{"compound": "Cu2InAlSe4", "space_group": "I-42m", "method": "r2SCAN meta-GGA", "valence-band separation Ev1 − Ev2 [eV]": 0.00}
{"compound": "Sr6ScAl(BO3)6", "space_group": "R-3", "method": "r2SCAN meta-GGA", "valence-band separation Ev1 − Ev2 [eV]": 0.00}
{"compound": "Ca8In2SiN4", "space_group": "Ibam, orthorhombic", "method": "r2SCAN meta-GGA", "valence-band separation Ev1 − Ev2 [eV]": 0.02}
{"compound": "SrSnF6", "space_group": "R-3m", "method": "r2SCAN meta-GGA", "valence-band separation Ev1 − Ev2 [eV]": 0.48}
{"compound": "C12H12Cl4N2O2U", "space_group": "P-1, triclinic", "method": "r2SCAN+rVV10", "valence-band separation Ev1 − Ev2 [eV]": 0.10}
{"compound": "francium calcium hydride Fr3Ca2H7", "space_group": "I4/mmm, tetragonal", "method": "r2SCAN meta-GGA", "valence-band separation Ev1 − Ev2 [eV]": 0.02}
{"compound": "CaYO2Cl", "space_group": "C2/m", "method": "r2SCAN meta-GGA", "valence-band separation Ev1 − Ev2 [eV]": 0.07}
{"compound": "C15H14BrN", "space_group": "Cc, monoclinic", "method": "r2SCAN+rVV10", "valence-band separation Ev1 − Ev2 [eV]": 0.00}